Relaxed structures from a DFT study of atomic H adsorbed on Si-terminated tetragonal WSi2(112) precovered with 14.5 O per nm²

They can include metastable forms and reference structures, such as a clean host or a free molecule. Learned potentials proposed many of the starting structures, and made any amorphous part.

A slab (HO18Si60W24), relaxed in rev-vdW-DF2 with the first 48 atoms held:
103
Lattice="12.8777 0 0 -3.2607 9.6582 0 0 0 22.5" pbc="T T F"
Si 3.079 3.092 6
Si 9.518 3.092 6
Si -0.154 6.311 6
Si 6.285 6.311 6
Si 3.051 9.531 6
Si 9.49 9.531 6
Si 5.51 2.3 6.67
Si 11.949 2.3 6.67
Si 2.276 5.519 6.67
Si 8.715 5.519 6.67
Si -0.957 8.739 6.67
Si 5.482 8.739 6.67
W 1.479 1.485 7.322
W 7.918 1.485 7.322
W 4.685 4.705 7.322
W 11.124 4.705 7.322
W 1.451 7.924 7.322
W 7.89 7.924 7.322
Si 3.887 0.671 7.973
Si 10.326 0.671 7.973
Si 0.654 3.89 7.973
Si 7.093 3.89 7.973
Si 3.86 7.109 7.973
Si 10.299 7.109 7.973
Si 3.085 3.098 8.643
Si 9.524 3.098 8.643
Si -0.148 6.317 8.643
Si 6.29 6.317 8.643
Si 3.057 9.537 8.643
Si 9.496 9.537 8.643
W 5.493 2.283 9.294
W 11.932 2.283 9.294
W 2.26 5.503 9.294
W 8.699 5.503 9.294
W -0.973 8.722 9.294
W 5.465 8.722 9.294
Si 1.462 1.468 9.946
Si 7.901 1.468 9.946
Si 4.668 4.688 9.946
Si 11.107 4.688 9.946
Si 1.435 7.907 9.946
Si 7.874 7.907 9.946
Si 3.893 0.676 10.616
Si 10.332 0.676 10.616
Si 0.66 3.896 10.616
Si 7.099 3.896 10.616
Si 3.866 7.115 10.616
Si 10.304 7.115 10.616
W 3.073 3.089 11.233
W 9.511 3.104 11.182
W -0.143 6.301 11.207
W 3.05 9.523 11.195
W 9.504 9.525 11.22
W 6.285 6.332 11.251
Si 11.84 2.261 11.946
Si 5.482 2.312 12.051
Si 2.18 5.406 12.065
Si 8.695 5.55 12.066
Si -0.979 8.749 12.062
Si 5.385 8.698 12.102
Si 1.609 1.474 12.521
Si 8.02 1.535 12.538
Si 4.801 4.708 12.517
Si 1.584 7.95 12.545
Si 11.233 4.749 12.568
Si 8.054 7.943 12.559
W 10.291 0.656 13.144
W 3.999 0.631 13.189
W 0.571 3.784 13.25
W 7.194 3.866 13.179
W 3.824 7.04 13.222
W 10.408 7.097 13.218
H 11.902 0.697 13.875
O 5.952 0.582 14.511
O 9.158 3.797 14.516
O -0.506 6.995 14.514
O 0.041 2.707 14.87
O 3.222 6.048 14.862
O 6.574 9.199 14.873
Si 6.544 2.16 14.969
Si 9.358 2.176 15.023
Si 3.804 2.312 15.015
Si 9.725 5.372 14.985
Si 6.987 5.53 14.999
Si 0.115 8.56 14.982
Si 2.081 4.903 15.062
Si -0.35 5.401 15.09
Si 5.355 8.166 15.066
Si 2.925 8.65 15.072
Si -2.62 8.715 15.213
Si 11.87 1.522 15.26
O 2.799 3.487 15.525
O 5.939 6.673 15.488
O 7.928 1.889 15.841
O 12.61 0.219 15.946
O 5.191 2.571 15.878
O 11.099 5.102 15.889
O 8.362 5.792 15.88
O 1.504 8.298 15.854
O -1.177 8.929 15.982
O 10.607 2.091 16.14
O 4.196 8.66 16.147
O 0.93 5.382 16.16

A slab (HO18Si60W24), relaxed in rev-vdW-DF2 with the first 48 atoms held:
103
Lattice="12.8777 0 0 -3.2607 9.6582 0 0 0 22.5" pbc="T T F"
Si 3.079 3.092 6
Si 9.518 3.092 6
Si -0.154 6.311 6
Si 6.285 6.311 6
Si 3.051 9.531 6
Si 9.49 9.531 6
Si 5.51 2.3 6.67
Si 11.949 2.3 6.67
Si 2.276 5.519 6.67
Si 8.715 5.519 6.67
Si -0.957 8.739 6.67
Si 5.482 8.739 6.67
W 1.479 1.485 7.322
W 7.918 1.485 7.322
W 4.685 4.705 7.322
W 11.124 4.705 7.322
W 1.451 7.924 7.322
W 7.89 7.924 7.322
Si 3.887 0.671 7.973
Si 10.326 0.671 7.973
Si 0.654 3.89 7.973
Si 7.093 3.89 7.973
Si 3.86 7.109 7.973
Si 10.299 7.109 7.973
Si 3.085 3.098 8.643
Si 9.524 3.098 8.643
Si -0.148 6.317 8.643
Si 6.29 6.317 8.643
Si 3.057 9.537 8.643
Si 9.496 9.537 8.643
W 5.493 2.283 9.294
W 11.932 2.283 9.294
W 2.26 5.503 9.294
W 8.699 5.503 9.294
W -0.973 8.722 9.294
W 5.465 8.722 9.294
Si 1.462 1.468 9.946
Si 7.901 1.468 9.946
Si 4.668 4.688 9.946
Si 11.107 4.688 9.946
Si 1.435 7.907 9.946
Si 7.874 7.907 9.946
Si 3.893 0.676 10.616
Si 10.332 0.676 10.616
Si 0.66 3.896 10.616
Si 7.099 3.896 10.616
Si 3.866 7.115 10.616
Si 10.304 7.115 10.616
W 9.521 3.096 11.2
W -0.142 6.311 11.185
W 6.282 6.324 11.22
W 3.055 9.524 11.184
W 9.505 9.533 11.189
W 3.051 3.094 11.293
Si -0.886 8.702 11.934
Si 11.829 2.213 12.039
Si 2.173 5.502 12.049
Si 5.396 8.663 12.037
Si 5.477 2.295 12.069
Si 8.706 5.601 12.067
Si 7.99 1.528 12.539
Si 1.379 1.557 12.498
Si 4.852 4.682 12.524
Si 11.199 4.811 12.54
Si 1.61 7.973 12.587
Si 8.076 8.027 12.634
W 7.209 3.886 13.144
W 10.217 0.627 13.249
W 0.528 3.898 13.211
W 3.861 7.01 13.234
W -2.421 7.172 13.172
W 3.985 0.644 13.272
O 1.796 0.893 14.001
O 5.958 0.644 14.484
O 9.153 3.875 14.539
O -0.384 7.036 14.542
Si 5.598 8.667 14.597
O -0.116 2.841 14.728
H 7.602 9.539 14.697
Si 6.971 5.72 14.753
O 3.263 5.962 14.849
O 5.962 7.029 14.843
Si -2.261 9.204 14.912
Si 6.552 2.24 14.968
Si 9.7 5.492 14.955
Si 3.066 8.713 14.996
Si 11.77 1.559 15.119
Si 9.346 2.252 15.088
Si 3.843 2.367 15.078
Si 2.071 4.869 15.082
Si -0.352 5.448 15.12
Si 0.309 8.525 15.092
O 2.759 3.448 15.604
O 8.272 5.99 15.732
O -0.102 0.433 15.774
O 4.496 8.931 15.832
O 7.899 2.039 15.896
O 5.229 2.659 15.908
O 11.063 5.215 15.881
O 1.735 8.304 15.915
O -0.985 9.012 15.993
O 10.619 2.16 16.162
O 0.927 5.367 16.188

A slab (HO18Si60W24), relaxed in rev-vdW-DF2 with the first 48 atoms held:
103
Lattice="12.8777 0 0 -3.2607 9.6582 0 0 0 22.5" pbc="T T F"
Si 3.079 3.092 6
Si 9.518 3.092 6
Si -0.154 6.311 6
Si 6.285 6.311 6
Si 3.051 9.531 6
Si 9.49 9.531 6
Si 5.51 2.3 6.67
Si 11.949 2.3 6.67
Si 2.276 5.519 6.67
Si 8.715 5.519 6.67
Si -0.957 8.739 6.67
Si 5.482 8.739 6.67
W 1.479 1.485 7.322
W 7.918 1.485 7.322
W 4.685 4.705 7.322
W 11.124 4.705 7.322
W 1.451 7.924 7.322
W 7.89 7.924 7.322
Si 3.887 0.671 7.973
Si 10.326 0.671 7.973
Si 0.654 3.89 7.973
Si 7.093 3.89 7.973
Si 3.86 7.109 7.973
Si 10.299 7.109 7.973
Si 3.085 3.098 8.643
Si 9.524 3.098 8.643
Si -0.148 6.317 8.643
Si 6.29 6.317 8.643
Si 3.057 9.537 8.643
Si 9.496 9.537 8.643
W 5.493 2.283 9.294
W 11.932 2.283 9.294
W 2.26 5.503 9.294
W 8.699 5.503 9.294
W -0.973 8.722 9.294
W 5.465 8.722 9.294
Si 1.462 1.468 9.946
Si 7.901 1.468 9.946
Si 4.668 4.688 9.946
Si 11.107 4.688 9.946
Si 1.435 7.907 9.946
Si 7.874 7.907 9.946
Si 3.893 0.676 10.616
Si 10.332 0.676 10.616
Si 0.66 3.896 10.616
Si 7.099 3.896 10.616
Si 3.866 7.115 10.616
Si 10.304 7.115 10.616
W 9.525 3.082 11.2
W -0.164 6.321 11.181
W 6.279 6.308 11.235
W 3.063 9.521 11.202
W 9.487 9.531 11.24
W 3.079 3.099 11.301
Si 2.145 5.557 11.944
Si 8.69 5.527 12.05
Si 5.394 8.633 12.05
Si -0.975 8.735 12.046
Si 11.86 2.23 12.107
Si 5.497 2.297 12.073
Si 1.581 1.428 12.527
Si 8.049 1.511 12.549
Si 4.833 4.698 12.523
Si 11.245 4.743 12.549
Si 8.001 7.925 12.518
Si 1.558 7.982 12.566
H 2.525 3.613 13.115
W 3.982 0.644 13.205
W 10.283 0.601 13.225
W 7.205 3.849 13.189
W 0.667 3.862 13.163
W 3.776 7.019 13.238
W 10.398 7.075 13.179
O 5.949 0.559 14.515
O 9.149 3.798 14.514
O -0.524 7.008 14.508
O 3.22 5.94 14.805
O 0.155 2.78 14.874
O 6.431 9.266 14.873
Si 6.561 2.13 14.98
Si 9.737 5.377 14.967
Si 6.997 5.529 15.008
Si 0.046 8.586 14.98
Si -2.687 8.746 14.991
Si 11.815 1.728 15.051
Si 9.375 2.207 15.073
Si 3.821 2.29 15.126
Si 2.088 4.775 15.104
Si -0.326 5.403 15.056
Si 5.283 8.127 15.065
Si 2.853 8.627 15.092
O 12.416 0.244 15.476
O 5.984 6.698 15.514
O 2.874 3.462 15.743
O 7.95 1.866 15.855
O 5.242 2.514 15.94
O 11.116 5.107 15.851
O 8.382 5.792 15.873
O 1.422 8.322 15.88
O -1.314 8.998 15.879
O 10.658 2.221 16.136
O 0.931 5.36 16.147
O 4.13 8.604 16.162

A slab (HO18Si60W24), relaxed in rev-vdW-DF2 with the first 48 atoms held:
103
Lattice="12.8777 0 0 -3.2607 9.6582 0 0 0 22.5" pbc="T T F"
Si 3.079 3.092 6
Si 9.518 3.092 6
Si -0.154 6.311 6
Si 6.285 6.311 6
Si 3.051 9.531 6
Si 9.49 9.531 6
Si 5.51 2.3 6.67
Si 11.949 2.3 6.67
Si 2.276 5.519 6.67
Si 8.715 5.519 6.67
Si -0.957 8.739 6.67
Si 5.482 8.739 6.67
W 1.479 1.485 7.322
W 7.918 1.485 7.322
W 4.685 4.705 7.322
W 11.124 4.705 7.322
W 1.451 7.924 7.322
W 7.89 7.924 7.322
Si 3.887 0.671 7.973
Si 10.326 0.671 7.973
Si 0.654 3.89 7.973
Si 7.093 3.89 7.973
Si 3.86 7.109 7.973
Si 10.299 7.109 7.973
Si 3.085 3.098 8.643
Si 9.524 3.098 8.643
Si -0.148 6.317 8.643
Si 6.29 6.317 8.643
Si 3.057 9.537 8.643
Si 9.496 9.537 8.643
W 5.493 2.283 9.294
W 11.932 2.283 9.294
W 2.26 5.503 9.294
W 8.699 5.503 9.294
W -0.973 8.722 9.294
W 5.465 8.722 9.294
Si 1.462 1.468 9.946
Si 7.901 1.468 9.946
Si 4.668 4.688 9.946
Si 11.107 4.688 9.946
Si 1.435 7.907 9.946
Si 7.874 7.907 9.946
Si 3.893 0.676 10.616
Si 10.332 0.676 10.616
Si 0.66 3.896 10.616
Si 7.099 3.896 10.616
Si 3.866 7.115 10.616
Si 10.304 7.115 10.616
W 9.518 3.092 11.201
W -0.148 6.312 11.203
W 6.275 6.309 11.235
W 3.054 9.529 11.203
W 9.488 9.538 11.241
W 3.072 3.077 11.256
Si 2.196 5.436 12.034
Si 5.404 8.644 12.042
Si -0.968 8.72 12.009
Si 11.829 2.231 12.068
Si 5.483 2.312 12.058
Si 8.684 5.539 12.053
Si 1.466 1.554 12.442
Si 8.037 1.524 12.547
Si 4.787 4.709 12.524
Si 7.993 7.931 12.516
Si 11.228 4.758 12.557
Si 1.566 7.981 12.562
W 10.268 0.615 13.224
W 0.585 3.867 13.2
W 7.192 3.865 13.188
W 3.791 7.063 13.223
W 10.394 7.093 13.19
W 3.957 0.675 13.253
H 2.282 0.948 13.857
O 5.925 0.586 14.523
O 9.15 3.813 14.515
O -0.527 7.024 14.517
O 3.219 6.043 14.846
O 0.096 2.791 14.856
O 6.449 9.268 14.871
Si 6.568 2.155 14.974
Si 9.73 5.392 14.976
Si 6.992 5.544 15.018
Si 0.063 8.582 15.002
Si 11.792 1.686 15.063
Si 9.373 2.221 15.073
Si 3.873 2.402 15.065
Si 2.08 4.88 15.064
Si -0.34 5.426 15.082
Si 5.29 8.134 15.064
Si 2.87 8.645 15.087
Si -2.683 8.737 15.051
O 5.989 6.713 15.542
O 12.466 0.26 15.568
O 2.858 3.526 15.634
O 7.945 1.883 15.857
O 5.254 2.581 15.936
O 11.104 5.13 15.873
O 8.376 5.797 15.885
O 1.444 8.326 15.884
O -1.29 8.988 15.911
O 10.647 2.216 16.145
O 0.932 5.399 16.155
O 4.144 8.638 16.158

A slab (O18Si60W24), relaxed in rev-vdW-DF2 with the first 48 atoms held:
102
Lattice="12.8777 0 0 -3.2607 9.6582 0 0 0 22.5" pbc="T T F"
Si 3.079 3.092 6
Si 9.518 3.092 6
Si -0.154 6.311 6
Si 6.285 6.311 6
Si 3.051 9.531 6
Si 9.49 9.531 6
Si 5.51 2.3 6.67
Si 11.949 2.3 6.67
Si 2.276 5.519 6.67
Si 8.715 5.519 6.67
Si -0.957 8.739 6.67
Si 5.482 8.739 6.67
W 1.479 1.485 7.322
W 7.918 1.485 7.322
W 4.685 4.705 7.322
W 11.124 4.705 7.322
W 1.451 7.924 7.322
W 7.89 7.924 7.322
Si 3.887 0.671 7.973
Si 10.326 0.671 7.973
Si 0.654 3.89 7.973
Si 7.093 3.89 7.973
Si 3.86 7.109 7.973
Si 10.299 7.109 7.973
Si 3.085 3.098 8.643
Si 9.524 3.098 8.643
Si -0.148 6.317 8.643
Si 6.29 6.317 8.643
Si 3.057 9.537 8.643
Si 9.496 9.537 8.643
W 5.493 2.283 9.294
W 11.932 2.283 9.294
W 2.26 5.503 9.294
W 8.699 5.503 9.294
W -0.973 8.722 9.294
W 5.465 8.722 9.294
Si 1.462 1.468 9.946
Si 7.901 1.468 9.946
Si 4.668 4.688 9.946
Si 11.107 4.688 9.946
Si 1.435 7.907 9.946
Si 7.874 7.907 9.946
Si 3.893 0.676 10.616
Si 10.332 0.676 10.616
Si 0.66 3.896 10.616
Si 7.099 3.896 10.616
Si 3.866 7.115 10.616
Si 10.304 7.115 10.616
W 9.522 3.101 11.194
W -0.139 6.306 11.182
W 6.277 6.324 11.226
W 3.05 9.528 11.182
W 9.509 9.537 11.19
W 3.056 3.1 11.303
Si -0.877 8.698 11.933
Si 11.837 2.215 12.013
Si 5.495 2.283 12.066
Si 2.169 5.501 12.052
Si 8.7 5.626 12.073
Si 5.376 8.659 12.109
Si 1.401 1.541 12.504
Si 7.998 1.527 12.542
Si 4.879 4.656 12.518
Si 11.205 4.808 12.543
Si 1.61 7.966 12.581
Si 8.101 8.055 12.69
W 7.227 3.888 13.142
W 10.219 0.651 13.197
W 0.524 3.876 13.228
W 3.835 6.978 13.232
W -2.403 7.163 13.169
W 3.999 0.637 13.272
O 1.808 0.873 14.006
O 5.997 0.645 14.473
O 9.177 3.88 14.53
O -0.341 7.032 14.543
O -0.112 2.779 14.687
Si 5.848 8.711 14.746
Si 6.996 5.707 14.772
O 3.293 5.924 14.837
O 5.993 7.016 14.861
Si -2.248 9.17 14.909
Si 6.578 2.239 14.967
Si 9.725 5.487 14.96
Si 3.116 8.713 14.97
Si 11.749 1.474 15.075
Si 9.369 2.248 15.064
Si 3.865 2.349 15.089
Si 2.091 4.835 15.085
Si -0.329 5.449 15.127
Si 0.343 8.525 15.098
O 2.781 3.425 15.629
O 8.302 5.979 15.746
O 12.748 0.356 15.755
O 4.552 8.911 15.791
O 7.927 2.036 15.889
O 5.255 2.647 15.909
O 11.087 5.222 15.89
O 1.781 8.316 15.904
O -0.966 8.998 15.99
O 10.641 2.149 16.136
O 0.957 5.357 16.188
